DFT results

rev-vdW-DF2 predicts that the elementary step CH$_{2}$CHO* + * → CH$_{2}$CO* + H* on Cu(111) (remark: this method missed its lab check) has an activation barrier from the adsorbed reactant of 1.08 eV. HSE06 on r2SCAN geometries gives N-doped 4H-SiC (P6₃mc, 1.3×10²¹ cm⁻³, 2.78% of C sites substituted) (periodic array of neutral dopants, site beside 4 Si (hexagonal), at the undoped r2SCAN lattice, site symmetry 3m, no spin-orbit coupling) (remark: this method missed its lab check; another form is close in energy, and other methods may prefer it) a calculated change in the band gap (undoped host with as many electrons in jellium) of -0.046 eV, an optical effective mass (undoped host with as many electrons in jellium) of 0.427 m_e and a unscreened plasma energy (undoped host with as many electrons in jellium) of 2.08 eV. rev-vdW-DF2 gives ZrP$_{2}$ (zirconium diphosphide) (Pnma) (remark: not checked against measurements) a harmonic free energy of formation at 200 °C (from solid Zr and black phosphorus) of -1.029 eV/atom, a harmonic free energy of formation at 300 °C (from solid Zr and black phosphorus) of -1.024 eV/atom and a harmonic free energy of formation at 400 °C (from solid Zr and black phosphorus) of -1.019 eV/atom. r2SCAN-D4//ωB97X-D3(BJ) predicts that the gas-phase dissociative electron attachment e⁻ + InMe3(NCMe) → InMe2(NCMe)⁻ (as loosely held pieces) + CH3 (NCMe: acetonitrile) (remark: not checked against measurements) has a thermochemical threshold energy at 0 K of 1.29 eV. ωB97M-V//ωB97X-D3(BJ) gives the gas-phase dissociation BMe(OH)⁺ → B(OH) + CH3⁺ (remark: not checked against measurements) a dissociation energy at 0 K of 5.98 eV. HSE06 on r2SCAN geometries gives an O atom (bonded to 1 In, 1 Ga and 2 Zn at 1.84 to 2.32 Å) in non-crystalline In–Ga–Zn oxide with [In]:[Ga]:[Zn] = 1:1:2 (defect-free, quenched sample 6) (remark: such values missed their lab check; a learned potential made the glass) a quadrupole coupling C_Q of ¹⁷O of 1.99 MHz. r2SCAN+rVV10 predicts that the band of the Si-O stretch of OH bonded to Si (mixed with the motion of the slab's own bonds; 2 modes per cell) at the reacting site after the step O-H* + Si(nPr)(OMe)3 → O-Si(nPr)(OMe)2* + MeOH on amorphous SiO2 with 4.1 OH per nm² (1.5 nm² cell) (remark: one small patch, and a learned potential made the glass; the product may have lower forms) has a mean length of the stretching bonds of 1.612 Å and a Cartesian force constant between the bond's two atoms (along the bond) of 28.3 eV/Å². scalar-relativistic ωB97M-V gives the isolated neutral Na–Lu diatomic system (lowest electronic state found, head-on collision, by centre-of-mass energy) (remark: not checked against measurements) a distance of closest approach (at 1 eV) of 2.427 Å, a distance of closest approach (at 3 eV) of 2.014 Å, a distance of closest approach (at 10 eV) of 1.603 Å, a distance of closest approach (at 30 eV) of 1.291 Å, a distance of closest approach (at 100 eV) of 0.977 Å and a distance of closest approach (at 300 eV) of 0.732 Å. r²SCAN gives Ni3Sn-type AlLa$_{3}$ (P6$_{3}$/mmc) (r2SCAN structure) a mean Fermi velocity of 3.78 ×10⁵ m/s. ωB97M-V//ωB97X-D3(BJ) predicts that gaseous VO⁺ (cation of: vanadium monoxide) has a ground-state spin multiplicity of 3. r2SCAN+rVV10 gives a 6-atom Ag cluster on TiN(111), with a full layer of F in the places of the next N (unreacted with the surface) (remark: this method missed its lab check; a larger cell may hold a lower, longer shape; an idealized termination) an energy of the heaped or upright form less the flat-lying form of 0.13 eV. r2SCAN+rVV10//rev-vdW-DF2 gives H$_{2}$ on (010)-oriented ScSi with a mixed Sc/Si terminating layer (crystal axes chosen so that c < a < b) (remark: the same calculation in rev-vdW-DF2 missed its lab check) an adsorption energy (negative if bound) of -0.24 eV. GGA-PBEsol gives Sn$_{2}$K (P6$_{3}$/mmc) (r2SCAN structure) a mean Fermi velocity of 8.29 ×10⁵ m/s. r2SCAN-D4//ωB97X-D3(BJ) gives the BF + Cl⁺ + 2e⁻ channel in the electron ionization of gas-phase BFCl (remark: not checked against measurements) a thermochemical threshold energy at 0 K of 16.33 eV. detailed balance with unit sticking on r2SCAN+rVV10//rev-vdW-DF2 gives the cyclic adsorbate cyclo[CH(CH$_{2}$CH$_{3}$)CH$_{2}$CH$_{2}$CH$_{2}$CH$_{2}$CH$_{2}$] on a Ru(10-15) slab (remark: the same calculation in rev-vdW-DF2 missed its lab check on binding energies) a log10 of the desorption rate constant in s⁻¹ (200 °C) of 1.2, a log10 of the desorption rate constant in s⁻¹ (300 °C) of 4.0 and a log10 of the desorption rate constant in s⁻¹ (400 °C) of 5.9. transition-state theory on rev-vdW-DF2//r2SCAN+rVV10 predicts that the etch step (*Ge)2(*GeH)GeH + HF(g) + NH3(g) → (*Ge)2(*GeH)GeF + H2(g) + NH3(g) (HF replacing H, with NH3 as the proton's relay) on dimerized Ge(100)-(2×1) with one terminal Ge-H bond per dimer atom (1.28 nm² cell) (remark: r2SCAN+rVV10 missed its lab check on barriers) has a log10 of the rate constant of crossing the barrier in s⁻¹ (from the adsorbed state, 25 °C) of -5.2, a log10 of the rate constant of crossing the barrier in s⁻¹ (from the adsorbed state, 250 °C) of 2.6 and a log10 of the rate constant of crossing the barrier in s⁻¹ (from the adsorbed state, 600 °C) of 6.7.